Computed values

When the (110) surface of Heusler Co2MnGa in Fm-3m (6.0 Å film) is calculated with SevenNet-0 (machine-learned potential), the surface energy γ is 1.84 J m⁻².
We ran SevenNet-0 (machine-learned potential) on the (100) face of orthorhombic CoB (cobalt monoboride) in Pnma (slab thickness = 10.2 Å) and found that its surface energy γ is 2.48 J m⁻².
When the tetragonal Mg₂Ag(001) surface in I4/mmm (slab thickness = 10.1 Å) is calculated with WC (remark: doubtful: it includes the strain energy of another functional's geometry), the surface energy γ is 0.76 J m⁻².
When the (001) face of cubic NiAl (nickel monoaluminide) in P2₁3 (slab thickness = 4.6 Å) is calculated with GGA-PBE, the surface energy γ is 1.76 J m⁻².
We ran PET-MAD-S 1.6 (machine-learned potential) on the (10-10) surface of Ta2NbN3 in P-62c (13.6 Å film) and found that its surface energy γ is 3.07 J m⁻².
We ran revPBE+D3(BJ) on the tetragonal ordered Si₁.₅Ge₀.₅C(100) surface in I4̄m2 (slab thickness = 8.2 Å) (remark: doubtful: it includes the strain energy of another functional's geometry) and found that its surface energy γ is 1.72 J m⁻².
We ran GGA-PBE on the orthorhombic SnSeS(110) surface in Imma (slab thickness = 5.4 Å) and found that its surface energy γ is 0.24 J m⁻².
We ran GGA-PBEsol on the rhombohedral KO₃Br(112̄0) surface in R3m (slab thickness = 11.8 Å) and found that its surface energy γ is 0.16 J m⁻².